Computed values

Within r²SCAN, ScTi₃N₅ (C2/m, No. 12) is found to have a mass density of 4.67 g/cm³, a signed distance to the hull of all other phases (positive above) of 49 meV per atom, a cohesive energy of 6.43 eV per atom and a DOS at E_F of 0.05 per eV per atom.

SrSnO (P-1) was studied in r²SCAN, where its mass density equals 5.17 g/cm³, its signed distance to the hull of all other phases (positive above) equals 83 meV per atom, its cohesive energy equals 4.53 eV per atom and its DOS at E_F equals 0.04 per eV per atom.

Within r²SCAN, Co9Se8 (Fm-3m) is found to have a mass density of 6.82 g/cm³, a signed distance to the hull of all other phases (positive above) of 88 meV per atom, a cohesive energy of 3.89 eV per atom and a DOS at E_F of 0.53 per eV per atom.

Within r2SCAN+U, Cu₂VO₃ (C2/m, No. 12) is found to have a mass density of 5.29 g/cm³ and a signed distance to the hull of all other phases (positive above) of 56 meV per atom.

ZnAl₂B₂ON₄ (P2₁, No. 4) was studied in r²SCAN, where its mass density equals 3.72 g/cm³, its signed distance to the hull of all other phases (positive above) equals 131 meV per atom and its cohesive energy equals 5.73 eV per atom.

Within r2SCAN+rVV10, Ag5S3 (C2) is found to have a mass density of 6.66 g/cm³, a signed distance to the hull of all other phases (positive above) of 19 meV per atom, a cohesive energy of 3.22 eV per atom and a DOS at E_F of 0.06 per eV per atom.

CsMgSc₇Cr₈F₄₈ (R3m, No. 160) was studied in r2SCAN+U, where its mass density equals 3.08 g/cm³ and its signed distance to the hull of all other phases (positive above) equals 38 meV per atom.

MnInSi (P21) was studied in r²SCAN, where its mass density equals 6.19 g/cm³, its signed distance to the hull of all other phases (positive above) equals 155 meV per atom, its cohesive energy equals 3.50 eV per atom and its DOS at E_F equals 0.41 per eV per atom.

Within r2SCAN+U, Ga₂MoO₆ (P1̄, No. 2) is found to have a mass density of 5.59 g/cm³.

Ag₃SnF₈ (C222, No. 21) was studied in r²SCAN, where its mass density equals 4.59 g/cm³, its signed distance to the hull of all other phases (positive above) equals 69 meV per atom, its cohesive energy equals 3.36 eV per atom and its DOS at E_F equals 0.43 per eV per atom.

Within r2SCAN+rVV10, VAu₃ (P4/mmm, No. 123) is found to have a mass density of 16.09 g/cm³, a cohesive energy of 4.22 eV per atom and a DOS at E_F of 0.367 per eV per atom.

Cu₂IrO₄ (P2₁, No. 4) was studied in r²SCAN, where its mass density equals 8.82 g/cm³, its signed distance to the hull of all other phases (positive above) equals 68 meV per atom, its cohesive energy equals 4.53 eV per atom and its DOS at E_F equals 0.21 per eV per atom.

Co₅Ir₂Ga (Amm2, No. 38) was studied in r²SCAN, where its mass density equals 12.79 g/cm³, its signed distance to the hull of all other phases (positive above) equals 67 meV per atom, its cohesive energy equals 5.13 eV per atom and its DOS at E_F equals 0.66 per eV per atom.

Ba₂Ti₅O₉ (P4/mmm, No. 123) was studied in r²SCAN, where its mass density equals 5.55 g/cm³, its signed distance to the hull of all other phases (positive above) equals 41 meV per atom, its cohesive energy equals 6.46 eV per atom and its DOS at E_F equals 0.15 per eV per atom.

Within r²SCAN, Mo₂PdCu (P4/nmm, No. 129) is found to have a mass density of 10.35 g/cm³, a signed distance to the hull of all other phases (positive above) of 20 meV per atom, a cohesive energy of 4.86 eV per atom and a DOS at E_F of 0.55 per eV per atom.

Ag2TiSnO6 (Pn-3) was studied in r2SCAN+rVV10, where its mass density equals 7.00 g/cm³, its signed distance to the hull of all other phases (positive above) equals 49 meV per atom and its cohesive energy equals 4.81 eV per atom.

Within r2SCAN+rVV10, BiCuVO6 (P-31m) is found to have a mass density of 6.57 g/cm³, a signed distance to the hull of all other phases (positive above) of 191 meV per atom, a cohesive energy of 4.64 eV per atom and a DOS at E_F of 0.09 per eV per atom.

Within r²SCAN, aluminium orthophosphate (P3₂, No. 145) is found to have a mass density of 2.51 g/cm³, a signed distance to the hull of all other phases (positive above) of 229 meV per atom and a cohesive energy of 5.69 eV per atom. Experimentally, AlPO4 (berlinite (trigonal), P3121) has a density of 2.62 g/cm³ (from lattice parameters).

CuCr₃Se₅ (Pna2₁, No. 33) was studied in r²SCAN, where its mass density equals 5.69 g/cm³, its cohesive energy equals 3.69 eV per atom and its DOS at E_F equals 0.054 per eV per atom.

Within r2SCAN+U, LiMnO2 (Pmmn) is found to have a mass density of 4.23 g/cm³ and a signed distance to the hull of all other phases (positive above) of 10 meV per atom. Experimentally, it has a density of 4.2 g/cm³ (orthorhombic).

Mo₇Si₃ (P1, No. 1) was studied in r²SCAN, where its mass density equals 8.66 g/cm³, its signed distance to the hull of all other phases (positive above) equals 53 meV per atom, its cohesive energy equals 5.65 eV per atom and its DOS at E_F equals 0.46 per eV per atom.

NaZnBi (P4/nmm, No. 129) was studied in r²SCAN, where its mass density equals 6.36 g/cm³, its signed distance to the hull of all other phases (positive above) equals 7 meV per atom and its DOS at E_F equals 0.12 per eV per atom.

Within r²SCAN, LaSc₂N₃ (P2₁/m, No. 11) is found to have a mass density of 4.97 g/cm³, a signed distance to the hull of all other phases (positive above) of 80 meV per atom, a cohesive energy of 6.28 eV per atom and a DOS at E_F of 0.01 per eV per atom.

Fr2NiFeO4 (P21/m) was studied in r2SCAN+U, where its mass density equals 6.80 g/cm³ and its signed distance to the hull of all other phases (positive above) equals 41 meV per atom.